{"formula": "Ba4P2O", "sg": "Cmce, #64", "xc": "HISS+SOC", "calculated minimum direct energy gap [eV]": 1.833}
{"formula": "ordered PbS0.2Te0.8(11-20) surface", "sg": "R-3m, #166", "case": "slab thickness = 9.0 Å", "xc": "HSEsol", "calculated minimum direct energy gap [eV]": 1.573}